Simulation summary

trigonal Y2Rh3PdIn2 in P3m1, no. 156
functional: r²SCAN
reflectivity at 450 nm: 52 %
reflectivity at 550 nm: 57 %
reflectivity at 633 nm: 57 %
reflectivity at 650 nm: 58 %

trigonal Rh7Ir2 in P-31m, no. 162
functional: r²SCAN
partial DOS of Rh 4d states at EF per eV and Rh atom: 1.07
partial DOS of Ir 5d states at EF per eV and Ir atom: 0.94

tetragonal DyNi4P2 in P4_2/mnm, no. 136
functional: r²SCAN
remark: metallic, and in good metals electrons carry most of the heat
Pugh ratio (K/G): 2.17
longitudinal wave speed cL: 5.89 km s⁻¹
shear wave velocity: 3.15 km s⁻¹
mean sound velocity vm: 3.52 km s⁻¹
Debye temperature θD: 449 K
minimum phonon thermal conductivity: 1.2 W/mK

trigonal NiHfCl6 in P-31c, no. 163
functional: r2SCAN+U+rVV10
magnetic moment: 0.0 μB/atom

SrEr2O4 in Pnma
functional: r²SCAN
modulus of rigidity (G): 74.4 GPa
Young's modulus E: 188 GPa
Poisson's ratio (μ): 0.26
density: 8.13 g/cm3
B: 128 GPa
universal anisotropy index A^U: 0.16

orthorhombic Pb2MgTeO8 in Cmmm, no. 65
functional: HSE06
theoretical band gap: 1.5 eV

tetragonal Co3IrAl4 in P4/mmm, no. 123
functional: r²SCAN
remark: metallic, and in good metals electrons carry most of the heat
Pugh ratio (K/G): 1.51
longitudinal wave speed cL: 6.74 km s⁻¹
shear wave velocity: 4.00 km s⁻¹
mean sound velocity vm: 4.43 km s⁻¹
Debye temperature θD: 577 K
minimum phonon thermal conductivity: 1.6 W/mK

rhombohedral Ag3TaSe3S in R3m, no. 160
functional: r2SCAN+rVV10
volume: 29 Å³/atom

tetragonal Nb6MoFe in I4/mmm, no. 139
functional: r²SCAN
partial DOS of Nb 4d states at EF per eV and Nb atom: 0.65
partial DOS of Mo 4d states at EF per eV and Mo atom: 0.52
partial DOS of Fe 3d states at EF per eV and Fe atom: 0.61

trigonal CsBiSnBr6 in P312, no. 149
functional: r2SCAN+rVV10
valence-band separation Ev1 − Ev2: 0.84 eV

Ca2Pd5InGe2 in P4/mbm
functional: r²SCAN
plasma frequency: 3.80 eV
root mean square (RMS) electron velocity on the Fermi surface: 5.27 ×10⁵ m/s
figure of merit ρ0λ: 20.2 ×10⁻¹⁶ Ω m²
minimum plasma frequency: 2.98 eV
maximum plasma frequency: 5.06 eV
product of resistivity and electron mean free path along the most favourable axis: 13.4 ×10⁻¹⁶ Ω m²

Ni3(PO4)2·8H2O in C2/m
functional: r2SCAN+U+rVV10
second-order elastic constant C46: -0.1 GPa